According to r²SCAN on r²SCAN+rVV10 geometries, a free-standing HfO$_{2}$ slab (parent phase: tetragonal P42/nmc, orientation: (100), cation layers: 8) (indexed with a = 3.6 Å, b = 3.6 Å, c = 5.2 Å, coverage of 1 HCl per 37 Å² on each surface) (remark: not checked against measurements; rough, as the bare film leaves this phase) has an adsorption energy per HCl relative to the bare film (negative if favorable) of -1.808 eV.
According to HISS, substitutional N on the O site in ZnO (net spin moment: 1 μB for charge 0, 0 μB for charge -1) (remark: this level is far from its measurements; such values missed their lab check) has a photoluminescence linewidth at 0 K for recombination of a valence-band hole with the defect in charge state -1 of 0.42 eV.
At the HSE06 level, an interstitial Y atom in Si (charge +1, spin 1, about C3v symmetry, nucleus: Si with 4 Si at 2.34 to 2.36 Å, 4.55 Å from the atom with the most spin, mean of 6 alike) (remark: the ground state is unsure; the isotropic part lacks core polarization) shows a ²⁹Si isotropic hf coupling (A$_{xx}$ + A$_{yy}$ + A$_{zz}$)/3 of -12.8 MHz and a ²⁹Si dipolar hyperfine coupling T (A∥ = a$_{iso}$ + 2T) of -0.10 MHz.
According to PBEsol ΔSCF on r²SCAN+rVV10 geometries, a surface Ru atom (bonded to 9 Ru, and to C of the adsorbate; 1.2 Å below the adsorbate-free surface's top heavy atom) beside intact adsorbed HfCp2Me2 on Ru(0001)-p(2×2)-O (θ = 1/4, hcp sites) (adsorbed at an areal density of 0.99/nm²) (remark: its lab check passed, but had no case like this; at best metastable, as a reacted form is lower) has a binding energy of the Ru 3d5/2 photoemission line (zero at the Fermi level, calibrated using one measured line) of 279.71 eV and a XPS chemical shift of Ru 3d5/2 from the substrate component of -0.28 eV.
According to r²SCAN+rVV10, NF$_{3}$ on α-cristobalite SiO$_{2}$(101) with 4.9 single silanols per nm² (not dissociated, surface concentration 0.61E14 cm-2) (remark: this method missed its lab check) has an adsorption energy E$_{ads}$ (negative = exothermic) of -0.25 eV.
According to r2SCAN, O$_{\mathrm{i}}$ diffusion in TiSi$_{2}$ (space group Cmcm) (highest TS for 2D diffusion in the (010) plane, O coordination: 3 Si + 1 Ti) has a shortest O-Si interatomic distance of 1.71 Å, a shortest O-Ti interatomic distance of 2.03 Å, a distance from O to the nearest ideal Si lattice site of 1.44 Å and an O jump distance of 1.49 Å.
According to vdW-DF2, N,N'-dimethylacetamidine adsorbed on bare Cu(111) (not dissociated, surface concentration 1.14E14 cm-2) has a shortest bond from adsorbate N to surface Cu of 2.17 Å.
At the HSE06-D3(BJ)//r²SCAN+rVV10 level, the reaction HBpin → B(pin)* + H* (HBpin = pinacolborane) on non-crystalline Al$_{2}$O$_{3}$ with 7.2 surface OH groups per square nanometer (lateral cell area: 1.11 nm²) (remark: r2SCAN+rVV10 missed its lab check on barriers; one patch of a glass that a learned potential made; the slab has a lower form) shows an E$_{TS}$ − E(separated reactants) of -0.51 eV.
According to r²SCAN on HSE06 geometries, the F-vacancy pair (F$_{\mathrm{O}}$–V$_{\mathrm{Ga}}$) in monoclinic Ga$_{2}$O$_{3}$ (charge +1, spin 3/2, on the Ga site with 4 O at a mean 1.84 Å and the O site with 3 Ga at a mean 1.91 Å, about Cs symmetry, nucleus: F with 2 Ga at 1.96 Å, part of the defect, 3.06 Å from the atom with the most spin) (remark: the ground state is unsure) has a local spin population from Voronoi analysis of 0.003 electrons.
According to PBEsol (partly with r²SCAN force constants) + T-matrix and Boltzmann transport, Rh on Si's site in 4H-SiC (space group P63mc) (4H polytype, hexagonal (h) Si site, charge +1, no free-carrier scattering, 1e20 defects/cm³, averaged over directions) (remark: the same calculation in r2SCAN missed its lab check on dopants that give free carriers; the defect's scattering is probably a little low; from a small supercell, whose images affect the defect strongly) has a lattice thermal conductivity at 300 K with a boundary scattering length of 20 nm of 24.8 W m-1 K-1, a lattice thermal conductivity at 300 K with a boundary scattering length of 100 nm of 52.4 W m-1 K-1 and a lattice thermal conductivity at 300 K with a boundary scattering length of 1000 nm of 85.7 W m-1 K-1.
According to PBEsol + Boltzmann transport with a constant mean free path, LuPtP (space group P$\bar{6}$m2) (structure optimized with r2SCAN) (remark: the same calculation in r2SCAN missed its lab check; the lattice has imaginary phonons at 295 K in one or more functionals) has an apparent charge-carrier density from the modulus of the mean Hall constant at 295 K of 1.99 ×10²² cm⁻³ and a Hall mobility at 295 K normalized to a 1 nm mean free path of 2.00 cm2/V·s.
According to RPBE on r²SCAN geometries, Cu_Ni substitutional defect in amorphous Ni$_{50}$Zr$_{50}$ (sample mean, one value per site) (remark: the same calculation in r2SCAN missed its lab check; a learned potential made the glass; only 1 site gave a value; sites were chosen for an easy hop of the host's atom) has a vacancy-hop activation energy relative to Ni self-diffusion (migration barrier difference minus binding energy) of -0.03 eV.